MACE-MPA-0 (machine-learned potential) predicts that In substituting for Ag in B11 ZrAg [P4/nmm] (1 in 16) (remark: doubtful: it relaxed to a cell whose proportions differ from the given one's by over 8%) has a substitution energy E_sub of 0.1 eV.
DFT-PBE gives a Se-on-Sb substitution in trigonal Ga3PAsSb [P3m1] (1 out of 4) (remark: doubtful) a substitution energy E_sub of -0.5 eV.
MACE-MPA-0 (machine-learned potential) gives a P-on-N substitution in tetragonal Ti2CN [I41/amd] (1 out of 8) a substitution energy E_sub of 3.4 eV.
r2SCAN+rVV10 gives Mg substituting for Al (site 1 of 4) in Al2GaN3 [P3m1] (1 in 16) (remark: doubtful: it includes the strain energy of another functional's geometry) a substitution energy E_sub of 3.4 eV.
DFT-PBEsol gives a Ge-on-Si substitution (site 2 of 3) in trigonal ordered Sn0.25Si0.75C [P3m1] (1 out of 12) a substitution energy E_sub of 1.1 eV.
MACE-MPA-0+D3(BJ) (machine-learned potential) predicts that Al substituting for Cd (site 1 of 2) in CdZnTe2 [P3m1] (1 in 8) has a substitution energy E_sub of 0.2 eV.
rSCAN gives a Fe-on-Ga substitution in tetragonal GaBP2 [P-4m2] (1 out of 8) (remark: doubtful: it includes the strain energy of another functional's geometry) a substitution energy E_sub of 0.8 eV.
SevenNet-l3i5 (machine-learned potential) predicts that O substituting for B in ThB2C [R-3m] (1 in 12) has a substitution energy E_sub of -0.1 eV.
DFT-PBEsol predicts that Ni substituting for Pd in Pt3Pd2 [C2/m] (1 in 12) has a substitution energy E_sub of 0.0 eV.
PET-MAD-S 1.6 (machine-learned potential) gives Sc substituting for Hf in HfZr [P-6m2] (1 in 18) a substitution energy E_sub of -0.1 eV.
DFT (LDA) predicts that an Al-on-Si substitution (site 4 of 6) in monoclinic ordered Ge0.4Si0.6 [Cm] (1 out of 18) (remark: doubtful: it includes the strain energy of another functional's geometry) has a substitution energy E_sub of 0.6 eV.
vdW-DF-C09 gives an Al-on-Sn substitution in rhombohedral SnSb2Se2Te2 [R3m] (1 out of 4) (remark: doubtful: it includes the strain energy of another functional's geometry) a substitution energy E_sub of 0.0 eV.